ωB97M-V//r²SCAN+rVV10 run on methylated amorphous SiO2 with 2.8 × 10¹⁴ Si-CH3/cm² and 1.4 × 10¹⁴ OH/cm² (SiOCH model), reaction AlH3(NMe3) → AlH3* + NMe3 (AlH3(NMe3) = trihydrido(trimethylamine)aluminium) at a full inhibitor layer of (dimethylamino)trimethylsilane (bound by SiMe3(NMe2) + H* → SiC3H9* + C2H7N; 0.7 per nm²), 1.45 nm² cell (remark: not checked against measurements; one patch of a glass that a learned potential made; the slab may have a lower form) finished: reaction energy (from the separated reactants to the adsorbed products) = 0.20 eV, reaction energy (from the separated reactants to the separated products) = 0.59 eV
transition-state theory on r²SCAN+rVV10 run on amorphous MoO3 with 4.1 OH per nm² (a model of molybdenum's native oxide), HfCl4 adsorbed on a full inhibitor layer of bis(dimethylamino)dimethylsilane (bound by SiMe2(NMe2)2 + H* → SiC4H12N* + C2H7N; 2.0 per nm²), 1.46 nm² cell (remark: not checked against measurements; one patch of a glass that a learned potential made; with estimated vibrations) finished: Arrhenius activation energy of molecular desorption (250 °C) = 1.14 eV, log10 of the prefactor of molecular desorption in s⁻¹ (250 °C) = 17.8, log10 of the rate constant of molecular desorption in s⁻¹ (150 °C) = 4.1, log10 of the rate constant of molecular desorption in s⁻¹ (250 °C) = 6.8, log10 of the rate constant of molecular desorption in s⁻¹ (350 °C) = 8.5
r²SCAN+rVV10 run on bare NiSi(010) surface, indexed in Pnma with b as the shortest axis, reaction Hf(NEtMe)4 → Hf(NEtMe)3* + NEtMe* (with further changes of bonds; Hf(NEtMe)4 = tetrakis(ethylmethylamido)hafnium), 2.26 nm² cell (remark: other bonds change too; the saddle may be that of another motion; the slab has a lower form) finished: Bader charge of the reacting Hf atom at the transition state = 2.11 e, Bader charge of the reacting N atom at the transition state = -1.47 e
HSE06-D3(BJ)//r²SCAN+rVV10 run on amorphous HfO2 with 6.7 OH/nm², reaction [C6H6N]* + ZnEt2 → Et* + [C6H6N]ZnEt (ZnEt2 = diethylzinc) at a full inhibitor layer of aniline (bound by aniline + OH* → C6H6N* + H2O; 4.2 per nm²), less one molecule per cell,, 1.19 nm² cell (remark: not checked against measurements; one patch of a glass that a learned potential made) finished: reaction energy (from the separated reactants to the adsorbed products) = 0.34 eV, reaction energy (from the separated reactants to the separated products) = 1.28 eV